DFT results

Calculations on Li-Si co-doped wurtzite GaN with 4.17% Li and 8.33% Si on the cation sites (relaxed lattice parameters and positions (zero stress), one Ga42Si4Li2N48 SQS, no configurational averaging) with DFT-LDA (remark: the same calculation in r2SCAN+rVV10 missed its lab check) yield an ε∞ perpendicular to c of 5.53 and an ε∞ (E ∥ c) of 5.69.

With ωB97X-D3(BJ), we obtain for gaseous CF3NF2⁺ (doublet, cation of: pentafluoromethylamine) a zero point energy (ZPE) of 0.650 eV, a lowest vibrational frequency in the harmonic approximation of 42 1/cm and a largest harmonic wavenumber of 1490 1/cm.

Calculations on an O atom (bonded to 3 In at 2.05 to 2.25 Å and 1 Hf at 2.26 Å; 0.7 Å into the amorphous In3GaZn2O8 from the interface) in a stack of amorphous HfO2 on amorphous In3GaZn2O8 with PBEsol ΔSCF on HSE06 geometries (remark: atoms' shifts narrowly missed their lab check; one small model of the interface) yield a ΔEB(O 1s) referenced to the average line position inside the a-In3GaZn2O8 layer of 0.04 eV, an initial-state shift ΔEB of the O 1s level relative to its mean in the interior of the amorphous In3GaZn2O8 of 0.12 eV and a final-state contribution to the O 1s core-level shift relative to the mean line inside the amorphous In3GaZn2O8 of -0.08 eV.

With r²SCAN, we obtain for a Ga dangling bond (backed by three N) with Si in place of the Ga near the interface of SiO2 on the polar faces of GaN (at a depth of 0.7 Å in GaN, measured from interface 1 between its Ga face (0001) and SiO2) (remark: one site in one model; the same calculation in HSE06 missed its lab check) an ε(+2/+1) − E_VBM, GaN of 1.28 eV and an ε(+1/0) − E_VBM, GaN of 2.35 eV.

Calculations on the gas-phase reaction Al(N(CH3)2)2(CH3O) → Al(N(CH3)2)(CH3O) + N(CH3)2 with PBE0-D3(BJ) (remark: not checked against measurements) yield a ΔrH(298 K) of 356.8 kJ/mol and a ΔS at 298 K and 1 bar of 190 J/(mol K).

Calculations on an isolated pair of neutral Mg and La atoms (lowest electronic state found, spin-unrestricted) with scalar-relativistic Hartree-Fock (remark: unlike r2SCAN's) yield a twice the total spin projection (2S_z) at 0.45 Å of 3, a twice the total spin projection (2S_z) at 0.5 Å of 3, a twice the total spin projection (2S_z) at 1.3 Å of 5, a twice the total spin projection (2S_z) at 1.8 Å of 3 and a twice the total spin projection (2S_z) at 2 Å of 3.

Calculations on a niobium dopant on a silicon site (Nb_Si) in β-Si3N4 (space group P6_3/m) (charge +1, atom: Si with 4 N at 1.72 to 1.75 Å, 3.0 Å from the defect) with r2SCAN ΔSCF (remark: such values missed their lab check; the frozen core may make Si's shifts 10 to 20% too large) yield a Si 2p binding energy shift with respect to the pristine bulk of 0.57 eV, a Si 2p BE shift due to initial-state effects, relative to the perfect lattice of 0.63 eV and a final-state contribution to the Si 2p core-level shift relative to the perfect crystal of -0.06 eV.

With r2SCAN+rVV10, we obtain for the reaction Mo(CO)6 → Mo(CO)6* (between the inhibitors) at a full inhibitor layer of (dimethylamino)trimethylsilane (bound by SiMe3(NMe2) → SiC5H14N* + ½ H2; 2.0 per nm²) on bare Mo(110) (1.54 nm² cell) (remark: not checked against measurements; other bonds change too; the inhibitors move aside, over an unknown barrier) a final-state energy with products adsorbed, relative to reactants at infinite separation of -3.72 eV.

Calculations on the reaction HfCp2Cl2 → Hf(C5H5)2Cl* + Cl* (HfCp2Cl2 = dichlorobis(cyclopentadienyl)hafnium) at a full inhibitor layer of aniline (bound by aniline → C6H6N* + ½ H2; 5.4 per nm²), less one molecule per cell, on bare Cu(111) slab (A = 1.48 nm², P = 10 Pa) with transition-state theory on optB88-vdW//r2SCAN+rVV10 (remark: not checked against measurements; a product has no bond to the surface, and might desorb; a surface atom is drawn up, over an unknown barrier; from a constrained structure, not a true saddle; the product can fall back, so it assumes a further step that takes 1 s; with estimated vibrations) yield a log10 of the net rate per site in s⁻¹ at 150 °C, ignoring competing reactions of -30.3, a log10 of the net rate per site in s⁻¹ at 250 °C, ignoring competing reactions of -27.1 and a log10 of the net rate per site in s⁻¹ at 350 °C, ignoring competing reactions of -24.9.

Calculations on the reaction CH3CHO* → CH3CO* + H* on Ni/Si-terminated NiSi(111) with RPBE//rev-vdW-DF2 (remark: not checked against measurements) yield a surface reaction energy ΔE, each adsorbate in its own cell of -0.05 eV.

Calculations on gaseous Ru(allyl)(CO)3⁻ (singlet, anion of: (allyl)tricarbonylruthenium) with ωB97X-D3(BJ) yield a zero point energy (ZPE) of 2.590 eV.

With DD-PBE0, we obtain for a single N-for-O substitution in an amorphous oxide with cation composition In:Ga:Zn = 4:2:3 (on a host O site, original nearest neighbours Ga (1.89 Å), Ga (1.92 Å), In (2.29 Å) and In (2.30 Å)) (remark: a learned potential made the glass; not checked against measurements, and a related check on crystals missed; one site in one model) an O vacancy filling energy relative to ½N2 (q = 0 empty, q = -1 filled, EF at the CBM, negative if exothermic) of -0.84 eV and an O vacancy filling energy relative to ½N2 (q = +2 empty, q = -1 filled, EF at the CBM, negative if exothermic) of -0.59 eV.